Simulation summary

TaNb5C3 [R3], neutral Nb vacancy (site 3 of 3), 36-atom cell, from the pure elements by r2SCAN -> formation energy 5.17 eV